First-principles data

Compound & System & Theory & Remark & Result \\
\hline
a-HfO2 (6.7 OH nm⁻²) with adsorbed Mo(C6H6) formed from Mo(C6H6)2 by release of C6H6 & H2 adsorbed, 1.19 nm² supercell & r2SCAN+rVV10 & not checked against measurements; one patch of a glass that a learned potential made; the precursor's own reaction is doubtful; the reference surface relaxed to a lower form & molecular adsorption energy (negative if bound) -0.11 eV \\
non-crystalline SiO2 with 4.1 surface OH groups per square nanometer & reaction O-H* + HfCl4 → O-HfCl3* + HCl at a full inhibitor layer of (dimethylamino)dimethyl(3,3,3-trifluoropropyl)silane (bound by SiMe2(C2H4CF3)(NMe2) + H* → SiC5H10F3* + C2H7N; 2.1 per nm²), 1.45 nm² supercell, gas pressure 10 Pa & transition-state theory on ωB97M-V//r2SCAN+rVV10 & not checked against measurements; one patch of a glass that a learned potential made; the slab has a lower form; with estimated vibrations & Arrhenius activation energy of the reaction from the adsorbed state (250 °C) 0.95 eV; log10 of the rate constant of the reaction from the adsorbed state in s⁻¹ (250 °C) 4.0; log10 of the reverse rate constant in s⁻¹ (250 °C) 10.5; log10 of the reaction probability per collision (250 °C) -5.5 \\
clean (110) facet of W & reaction [C4H9S]* + Hf(MeCp)2Me2 → Me* + [C4H9S]Hf(MeCp)2Me (Hf(MeCp)2Me2 = dimethylbis(methylcyclopentadienyl)hafnium) at a full inhibitor layer of butanethiol (bound by BuSH → C4H9S* + ½ H2; 6.1 per nm²), 1.48 nm² supercell & optB88-vdW//r2SCAN+rVV10 & not checked against measurements; a structure isn't fully relaxed; an inhibitor lifts off the surface, over an unknown barrier; from a constrained structure, not a true saddle & transition-state energy (relative to the separated reactants) 4.35 eV; activation barrier (from the adsorbed state) 5.03 eV \\
bare TiN(100) & Mo(CO)6 adsorbed on a full inhibitor layer of trimethoxy(propyl)silane (bound by Si(nPr)(OMe)3 → SiC5H13O2* + CH3O*; 1.7 per nm²), 1.78 nm² cell & rev-vdW-DF2//r2SCAN+rVV10 & not checked against measurements & molecular adsorption energy (negative if bound) -0.40 eV \\
bare Ru(0001) & reaction [C6H5O]* + Hf(NMe2)4 → NMe2* + [C6H5O]Hf(NMe2)3* (Hf(NMe2)4 = tetrakis(dimethylamido)hafnium) at a full inhibitor layer of phenol (bound by phenol → C6H5O* + ½ H2; 2.5 per nm²), 1.57 nm² cell & r2SCAN+rVV10 & not checked against measurements & reaction energy (from the separated reactants to the adsorbed products) -0.56 eV \\
bare Cu(111) & reaction [C3H3N2]* + Ru(tmm)(CO)3 → [C3H3N2]Ru(tmm)(CO)2* + CO (Ru(tmm)(CO)3 = tricarbonyl(trimethylenemethane)ruthenium) at a full inhibitor layer of imidazole (bound by imidazole → C3H3N2* + ½ H2; 6.1 per nm²), 1.48 nm² cell, gas at 10 Pa & transition-state theory on optB88-vdW//r2SCAN+rVV10 & not checked against measurements; from a constrained structure, not a true saddle; with estimated vibrations & Arrhenius activation energy of the reaction from the adsorbed state (250 °C) 2.87 eV; log10 of the rate constant of the reaction from the adsorbed state in s⁻¹ (250 °C) -15.1; log10 of the reaction probability per collision (250 °C) -28.3 \\